Yttrium on the zinc site in YZnAsO (space group P4/nmm, No. 129) (growth conditions most conducive to defect formation) was studied in r2SCAN with HSE06 band edges, where its defect formation energy at mid-gap equals 2.61 eV.
A lithium-for-strontium substitution in Sr2InTaO6 (space group C2/m, No. 12) (growth conditions most conducive to defect formation) was studied in r2SCAN with HSE06 band edges, where its charge-state +2 formation energy (EF at the VB maximum) equals 1.20 eV, its charge-state 0 formation energy (EF at the VB maximum) equals 2.31 eV and its charge-state -1 formation energy (EF at the VB maximum) equals 3.36 eV.
O on C's site next to S on C's site in 4H-SiC (space group P63mc) was studied in HSE (remark: O_C–S_C(+4) may not be converged), where its total magnetisation (charge state +4) equals 0 μ_B.
Within r²SCAN, SrNi2As2 (space group I4/mmm) is found to have a dNN(Ni–As) of 2.34 Å and a dNN(Sr–As) of 3.30 Å.
Within HSE, the (001) surface of MnTi2O4 (space group I41/a) (ending in Mn over 2 O, from the bulk band edges) is found to have an ionisation energy of 4.78 eV.
Within r2SCAN with HSE06 band edges, a nitrogen-for-oxygen substitution in barium orthogermanate (space group P21/c, No. 14) (at (0.23, 0.18, 0.93) on a 4e lattice site) is found to have an unpaired electron count at charge +3 of 2, an unpaired electron count at charge +2 of 1, an unpaired electron count at charge +1 of 0.00, an unpaired electron count at charge 0 of 1 and an unpaired electron count at charge -1 of 0.00.
a MnFeAl2(010) slab (space group Pmmm, No. 47) (outermost layer 2 Al, subsurface MnFe and, on the other side, outermost layer MnFe, subsurface 2 Al) was studied in r²SCAN, where its average surface formation energy equals 2.23 J/m² and its mean direction-averaged surface stress (tensile positive) equals -0.4 N/m.
Within DD-RSH-CAM, Al on Si's site in SiP2O7 (space group P63/m) (remark: further charges may be stable) is found to have a charge-state transition level (0/-1) referenced to the VBM of 3.01 eV and a charge-state transition level (0/-1) under the CBM of 8.17 eV.